Q: What does WC give for tetragonal B$_3$As$_2$Sb [I$\bar{4}$m2, #119] (+4.5% shear, axes [001] and [110])?
A: The calculated min. direct gap is 0.722 eV.

Q: What does r²SCAN give for monoclinic FrRbAg$_2$Te$_2$ [C2/m, #12]?
A: The calculated E$_{gap}$ is 0.8 eV.

Task: estimate the PBEsol+DMFT result for rhombohedral Ba$_2$SrMn$_2$O$_8$ [R$\bar{3}$m, #166] ((0001) biaxial strain, ε$_∥$ = +1.5%, ε$_⊥$ = 0).
Answer: max. long-lived d moment (PM state) 1.813 μ_B and largest unscreened (instantaneous) d-shell local moment 2.298 μ_B

Q: What does GFN1-xTB (tight binding) give for trigonal CV$_2$ [P$\bar{3}$m1, #164] (+1.8% shear, axes [0001] and [1$\bar{1}$00])?
A: The E$_{strain}$ is 0.510 meV/atom and the shear stress is 0.864 GPa.

Task: estimate the r²SCAN result for orthorhombic SrAg$_2$GeS$_4$ [I222, #23].
Answer: speed of sound (shear waves, polycrystal) 1.990 km/s and Debye temperature from elastic wave velocities 234.9 K

Task: estimate the GAM result for hexagonal Sc$_3$CoAl$_3$Sn$_2$ [P$\bar{6}$2m, #189].
Answer: calculated E$_{gap}$ 0.0 eV

Task: estimate the r²SCAN result for Hf4RhGa [P4/mmm].
Answer: formation energy -0.5 eV per atom

Task: estimate the GGA-PBEsol result for trigonal HfNb$_2$RuN$_4$ [P3m1, #156] (remark: without LO-TO splitting).
Answer: highest optical phonon frequency at Γ 647 1/cm

Q: What does optB88-vdW give for CrSnGe [I4mm]?
A: The cell volume per atom is 17 Å³/atom.

Q: What does r²SCAN give for tetragonal AuPdCuSn [I$\bar{4}$m2, #119]?
A: The density of electronic states g(E) within roughly 0.2 eV on either side of the Fermi level is 0.347 states/eV per atom, the mean magnitude of the group velocity on the Fermi surface is 10.04 10⁵ m/s, the direction-averaged Drude plasma frequency is 7.653 eV, the Drude ħω_p (ab-plane component) is 7.303 eV, the c-axis Drude plasma frequency is 8.310 eV and the directionally averaged resistivity–mean free path product is 8.710 10⁻¹⁶ Ω m².

Task: estimate the sX-LDA result for tetragonal NaCaBN$_2$ [I$\bar{4}$m2, #119].
Answer: calculated E$_{gap}$ 2.3 eV

Task: estimate the HSE result for monoclinic Ba$_2$YZrO$_6$ [C2/m, #12].
Answer: formation energy -3.0 eV per atom